## Ce-doped m-HfO2 (P21/c), 12.5 cat% Ce, Hf28Ce4O64 SQS supercell, one configuration, matched to the polar phase's (001) plane at +2% biaxial strain, own lowest-energy orientation
r²SCAN+rVV10 results
angle between the a and c axes of the monoclinic cell (β): 99.2 degrees
cell volume divided by the number of cation sites: 35.52 Å^3
σin-plane, mean (+ tensile, − compressive): 0.2 GPa